Computed values

Calculations on a Br substitutional on I (Br_I) (site 2 of 4) in RaI4 in P-1 (1 in every 24 substituted) with r2SCAN yield a ΔE_sub of -0.43 eV.
With r2SCAN, we obtain for a Zr substitutional on Nb (Zr_Nb) (site 3 of 5) in Nb14VSn in P4/mmm (1 in every 28 substituted) a ΔE_sub of 0.25 eV.
With r2SCAN+rVV10, we obtain for a Mn substitutional on Ti (Mn_Ti) in TiPd6In in P4/mmm (1 in every 4 substituted) a ΔE_sub of 1.57 eV.
Calculations on a Co substitutional on Ni (Co_Ni) in YNiP in P63/mmc (1 in every 12 substituted) with PBEsol yield a ΔE_sub of 0.47 eV.
With r2SCAN, we obtain for a Hf substitutional on Sc (Hf_Sc) in LaLuSc2O6 in Imm2 (1 in every 6 substituted) (remark: doubtful) a ΔE_sub of 2.03 eV.
With LDA, we obtain for a Sn substitutional on Ga (Sn_Ga) (site 4 of 4) in ordered GaAs0.5Sb0.5 in P1 (1 in every 16 substituted) (remark: doubtful: it includes the strain energy of another functional's geometry) a ΔE_sub of 1.02 eV.
With PBEsol, we obtain for an In substitutional on Sn (In_Sn) in SrCaNi4Sn2 in P-6m2 (1 in every 8 substituted) a ΔE_sub of 0.68 eV.
With r2SCAN+D3(BJ), we obtain for a Bi substitutional on Po (Bi_Po) (6-fold site) in RaPo3 in P4/mbm (1 in every 24 substituted) (remark: doubtful: it includes the strain energy of another functional's geometry) a ΔE_sub of 1.07 eV.
With r2SCAN, we obtain for a Lu substitutional on Ti (Lu_Ti) in Ti3Sn in Pm-3m (1 in every 24 substituted) a ΔE_sub of 0.39 eV.
With r2SCAN+D3(BJ), we obtain for Mg substituting for In (site 3 of 7) in In7AlP2Sb6 in Pm (1 in 14) a ΔE_sub of -0.11 eV.
With r2SCAN, we obtain for a W substitutional on Ti (W_Ti) (site 3 of 3) in MgTi5N6 in C2/m (1 in every 15 substituted) a ΔE_sub of 3.44 eV.
Calculations on Zn substituting for Ga (site 1 of 3) in In2Ga5Sb7 in I-4m2 (1 in 10) with r2SCAN yield a ΔE_sub of 0.45 eV.
With r2SCAN, we obtain for a Zr substitutional on Sc (Zr_Sc) in ordered Sc0.5In0.5N in Pmc21 (1 in every 8 substituted) (remark: doubtful) a ΔE_sub of 0.83 eV.
Calculations on Al substituting for V (site 2 of 2) in TaV2SnS8 in P2/m (1 in 4) with r2SCAN+D3(BJ)-ATM (remark: doubtful: it includes the strain energy of another functional's geometry) yield a ΔE_sub of 0.30 eV.
With PET-OMat-S (machine-learned potential), we obtain for Fe substituting for Mn in MgMnPt2 in P4/mmm (1 in 8) (remark: not the ground state) a ΔE_sub of 0.61 eV.
With SCAN+rVV10, we obtain for As substituting for O in rhombohedral LaAlO3 in R-3c (1 in 24) (remark: doubtful: it includes the strain energy of another functional's geometry) a ΔE_sub of 11.21 eV.